Calculated properties

Cl_ad on the S-terminated surface of free-standing monolayer WSSe (Janus 2H) was studied in rev-vdW-DF2, where its equilibrium charge state at midgap equals 0.00 e.

Within HSE06 on r²SCAN geometries, an O atom (bonded to 2 Ga and 1 Zn at 1.82 to 2.02 Å) in amorphous InGaZnO_x (In/Ga/Zn molar ratio 1/4/1) (quenched structure 6, no defects) (remark: such values missed their lab check; a learned potential made the glass) is found to have a ¹⁷O C_Q of 5.09 MHz.